DFT results

compound  space group  theory  remark  result
BiBrTe/antimonene heterobilayer  -  r2SCAN+rVV10 with HSE06 band edges  this method failed a lab check: barrier for holes  hole barrier from the lower sheet into the upper 1.02 eV
trigonal ordered Na0.5Li0.5Si2N3  P3_1, no. 144  r²SCAN  -  strain at the best match to GaN(0001) that keeps its symmetry 2.2 %; smallest cell that fits GaN(0001) within 2% 219 Å²; strain at the best simple match to GaN(0001) that keeps its symmetry 2.2 %; strain at the best simple match to GaN(0001) 2.2 %
Mg(0001) (P6_3/mmc)/SrHg(111) (Pm-3m) interface  -  r2SCAN+rVV10  -  work of separation 1.24 J/m²; shortest distance across 2.78 Å; contact potential 0.799 eV
Fm-3m CaS(100) on F-43m CdS(110)  -  r2SCAN+rVV10 with HSE06 band edges  -  valence offset (film less substrate) -0.379 eV; conduction offset (film less substrate) 0.907 eV
Al(111) (Fm-3m) on a La2O3(0001) (P-3m1) substrate, fit 3  -  r2SCAN+rVV10 with HSE06 band edges  this method failed a lab check: a barrier's change between two metals on one substrate  electron barrier 1.56 eV; hole barrier 3.71 eV
orthorhombic InPdSn(1 1 3) slab  Fmmm, no. 69  r²SCAN  -  surface energy 0.73 J/m2
film of NaCl(100) (Fm-3m) on BaO(100) (Fm-3m)  -  r2SCAN+rVV10 with HSE06 band edges  -  valence offset (film less substrate) -2.11 eV; conduction offset (film less substrate) 1.35 eV
HfRu(100) (Pm-3m)/C(100) (Fd-3m) interface, fit 2  -  r2SCAN+rVV10  this method failed a lab check: work of separation  work of separation 4.84 J/m²
Sb(01-12)–ML PtSe2 interface  -  r2SCAN+rVV10  -  unrelaxed work of separation 0.402 J/m²; spacing 3.12 Å; work function of the contact 4.28 eV; change of vacuum level on adding the sheet 0.457 eV
film of ZnO(10-10) (P6_3mc) on TaON(100) (P2_1/c)  -  r2SCAN+rVV10 with HSE06 band edges  -  valence offset (film less substrate) 0.468 eV; conduction offset (film less substrate) -0.0878 eV
Ir(001) deposited on scheelite-type SrMoO4(112)  -  r2SCAN+rVV10  -  spacing 1.50 Å
amorphous Ba2La2O5 on 4H-SiC  -  r2SCAN with hybrid band edges  a learned potential made the glass; this method failed a lab check: barrier for electrons  electron barrier -0.330 eV
Pt3Os in contact with a-HfSiO4  -  r²SCAN  a learned potential made the glass  work function of the parted electrode 5.19 eV; unrelaxed work of separation 0.807 J/m²
W(110) (Im-3m)/TiSi2(010) (Fddd) interface  -  r2SCAN+rVV10  -  work of separation 4.37 J/m²; shortest distance across 2.42 Å; contact potential 0.461 eV
orthorhombic Ge2O7Tl2  Imma, no. 74  r²SCAN  -  bulk modulus 193 GPa
NiSi(001) (Pnma)/CdF2(111) (Fm-3m) interface, fit 2  -  r2SCAN+rVV10  this method failed a lab check: work of separation  work of separation 1.24 J/m²
interface between Pt and AlP(001)  -  r²SCAN  -  interface energy -1.91 J/m²
Ni(001) deposited on A-type sesquioxide-type La2O3(0001)  -  r2SCAN+rVV10  this method failed a lab check: a work of adhesion's change between two substrates  work of separation 1.52 J/m²; work of adhesion (at most twice the metal's surface energy) 1.52 J/m²; contact angle 119 degrees
BN(0001) (P6_3/mmc)/BaMg2As2(0001) (P-3m1) interface, fit 3  -  r2SCAN+rVV10  -  work of separation 0.312 J/m²; shortest distance across 3.19 Å; interface dipole -0.544 eV
InP0.5625As0.4375/In0.5Al0.5As0.75P0.25 heterojunction on InP(001)  -  HSE06 + spin-orbit coupling  -  electron barrier from the first layer into the second 0.534 eV; hole barrier from the first layer into the second 0.158 eV; calculated first layer's gap 0.896 eV; calculated second layer's gap 1.59 eV
Ta(110) deposited on rutile-type MgF2(110)  -  r2SCAN+rVV10  this method failed a lab check: a work of adhesion's change between two substrates  work of separation 0.820 J/m²; work of adhesion (at most twice the metal's surface energy) 0.825 J/m²; contact angle 135 degrees
film of SnF4(001) (I4/mmm) on TbN(100) (Fm-3m)  -  r2SCAN+rVV10 with HSE06 band edges  4f levels left out  valence offset (film less substrate) -5.75 eV; conduction offset (film less substrate) -0.938 eV
V(110)–ML PtSe2 interface  -  r2SCAN+rVV10 with HSE06 band edges  the sheet didn't stay whole; this method failed a lab check: a barrier's change between two contacts, against spectra  electron barrier 1.66 eV; hole barrier 0.0789 eV
interface between TiGe2 and CdSe(000-1)  -  r²SCAN  -  interface energy 0.549 J/m²
Ga2O3(01-12) (R-3c)/Sr3SiO5(110) (P4/ncc) interface  -  r2SCAN+rVV10  -  work of separation 1.56 J/m²; shortest distance across 1.83 Å; interface dipole 2.20 eV
KZnF3(110) (Pm-3m)/Sr2Nb2O7(010) (Cmc2_1) interface  -  r2SCAN+rVV10  -  work of separation 0.767 J/m²; shortest distance across 2.41 Å; interface dipole -0.0381 eV
film of Cu3VSe4(100) (P-43m) on CaGeN2(001) (I-42d)  -  r2SCAN+rVV10 with HSE06 band edges  -  valence offset (film less substrate) 0.393 eV; conduction offset (film less substrate) -1.92 eV
Al0.5625In0.4375P/Cd0.5625Zn0.4375S heterojunction on Ge(110)  -  HSE06 + spin-orbit coupling  -  hole barrier from the first layer into the second 0.787 eV; calculated first layer's gap 2.20 eV; calculated second layer's gap 2.50 eV
Fm-3m Co2MnSn(100) on Fm-3m SrS(100)  -  r2SCAN+rVV10  this method failed a lab check: work of separation  work of separation 1.25 J/m²
AlGaN2(100) (Pmc2_1) [wurtzite (11-20)]/InGa3N4(010) (Cm) [wurtzite (11-20)] interface  -  r2SCAN+rVV10  -  work of separation 4.24 J/m²; shortest distance across 1.87 Å; interface dipole -0.117 eV
RbF(100) (Fm-3m)/RbO(001) (Immm) interface  -  r2SCAN+rVV10  -  work of separation 0.207 J/m²; shortest distance across 2.76 Å; interface dipole -0.589 eV
P63mc CdSe(0001)A on R-3 Zn2SiO4(21-31), fit 3  -  r2SCAN+rVV10 with HSE06 band edges  -  valence offset (film less substrate) 1.97 eV; conduction offset (film less substrate) -1.43 eV